Computed values

Compound, Space group, System, Method, Volumetric change [%]
Fe₄Pt₆CoNi, P4/mmm, under 4 GPa pressure, GGA-PBEsol, -1.387
TiMoReS₆, P3m1, under 2 GPa pressure, r2SCAN+rVV10, -3.894
mercurous iodide (HgI), I4/mmm, under 1 GPa pressure, HSE06+D3, -7.274
C8H32N4O16P4, I-4, at 4 GPa, r2SCAN+D3(BJ), -13.01